Relaxed structures from a DFT study of Ru(Me-amd)2(CO)2 adsorbed on Ru(0001) precovered with 5.0 O per nm²

They can include metastable forms and reference structures, such as a clean host or a free molecule. Learned potentials proposed many of the starting structures, and made any amorphous part.

A slab (C10H18N4O10Ru101), relaxed in rev-vdW-DF2 with the first 50 atoms held:
143
Lattice="13.5531 0 0 -6.7765 11.7373 0 0 0 27.5" pbc="T T F"
Ru 0 1.565 6
Ru 2.711 1.565 6
Ru 5.421 1.565 6
Ru 8.132 1.565 6
Ru 10.842 1.565 6
Ru -1.355 3.912 6
Ru 1.355 3.912 6
Ru 4.066 3.912 6
Ru 6.777 3.912 6
Ru 9.487 3.912 6
Ru -2.711 6.26 6
Ru 0 6.26 6
Ru 2.711 6.26 6
Ru 5.421 6.26 6
Ru 8.132 6.26 6
Ru -4.066 8.607 6
Ru -1.355 8.607 6
Ru 1.355 8.607 6
Ru 4.066 8.607 6
Ru 6.776 8.607 6
Ru -5.421 10.955 6
Ru -2.711 10.955 6
Ru 0 10.955 6
Ru 2.711 10.955 6
Ru 5.421 10.955 6
Ru 1.355 0.782 8.138
Ru 4.066 0.782 8.138
Ru 6.777 0.782 8.138
Ru 9.487 0.782 8.138
Ru 12.198 0.782 8.138
Ru 0 3.13 8.138
Ru 2.711 3.13 8.138
Ru 5.421 3.13 8.138
Ru 8.132 3.13 8.138
Ru 10.843 3.13 8.138
Ru -1.355 5.477 8.138
Ru 1.355 5.477 8.138
Ru 4.066 5.477 8.138
Ru 6.777 5.477 8.138
Ru 9.487 5.477 8.138
Ru -2.711 7.825 8.138
Ru 0 7.825 8.138
Ru 2.711 7.825 8.138
Ru 5.421 7.825 8.138
Ru 8.132 7.825 8.138
Ru -4.066 10.172 8.138
Ru -1.355 10.172 8.138
Ru 1.355 10.172 8.138
Ru 4.066 10.172 8.138
Ru 6.777 10.172 8.138
Ru 2.709 1.561 10.247
Ru -4.071 8.605 10.247
Ru 4.073 8.614 10.241
Ru 0.009 1.564 10.259
Ru 5.43 1.572 10.313
Ru 8.137 1.563 10.282
Ru 10.836 1.556 10.283
Ru -1.356 3.929 10.258
Ru 1.357 3.896 10.339
Ru 4.062 3.913 10.251
Ru 6.776 3.912 10.256
Ru 9.481 3.903 10.284
Ru -2.685 6.269 10.312
Ru -0.004 6.254 10.25
Ru 2.709 6.255 10.279
Ru 5.433 6.255 10.293
Ru 8.131 6.277 10.258
Ru -1.339 8.593 10.281
Ru 1.356 8.606 10.291
Ru 6.792 8.593 10.283
Ru -5.421 10.962 10.309
Ru -2.716 10.962 10.271
Ru 0.01 10.966 10.26
Ru 2.692 10.952 10.27
Ru 5.415 10.961 10.254
Ru 12.207 0.757 12.339
Ru 5.417 7.802 12.307
Ru -1.353 10.23 12.286
Ru 6.764 10.154 12.347
Ru 1.383 0.743 12.435
Ru 4.082 0.744 12.367
Ru 6.795 0.777 12.406
Ru 9.492 0.808 12.413
Ru 0.004 3.114 12.444
Ru 5.434 3.142 12.413
Ru 8.204 3.088 12.381
Ru 10.765 3.136 12.368
Ru -1.389 5.524 12.444
Ru 1.389 5.465 12.377
Ru 4.054 5.514 12.369
Ru 6.794 5.519 12.447
Ru 9.537 5.477 12.374
Ru -2.673 7.843 12.374
Ru 2.783 7.835 12.361
Ru 1.314 10.116 12.386
Ru -4.059 10.207 12.367
Ru 4.128 10.181 12.357
Ru 2.712 3.174 12.454
Ru 0.017 7.871 12.461
Ru 8.114 7.854 12.452
O -1.461 3.898 13.628
O 6.873 3.85 13.622
O -3.985 8.69 13.63
O -0.039 1.477 13.653
O 2.787 1.528 13.655
O 4.072 4.023 13.678
O 0.077 6.243 13.65
O 8.217 6.257 13.653
N 0.558 9.072 14.203
C 4.751 10.19 14.273
H -1.232 10.279 14.309
N 7.026 0.889 14.532
N 2.705 8.116 14.482
N 9.388 0.71 14.599
H 4.927 0.795 14.701
H 11.446 1.17 14.711
H 4.621 7.318 14.792
O 5.85 10.092 14.771
Ru 2.808 10.271 14.777
C -0.61 9.593 14.937
C 1.533 8.533 15.08
C 8.15 0.955 15.215
H 10.383 2.493 15.247
C 5.786 1.16 15.277
C 10.529 1.401 15.261
H 3.294 6.254 15.314
C 3.635 7.302 15.282
H -1.268 8.78 15.279
H 5.655 2.246 15.416
H -0.296 10.224 15.784
H 0.504 7.024 16.153
H 5.764 0.667 16.26
H 10.69 1.056 16.291
H 3.763 7.697 16.3
C 1.075 7.94 16.387
C 3.131 10.332 16.607
C 8.111 1.371 16.666
H 7.74 2.407 16.733
H 1.918 7.67 17.028
H 0.431 8.617 16.956
H 7.418 0.742 17.241
H 9.082 1.319 17.155
O 3.361 10.355 17.751
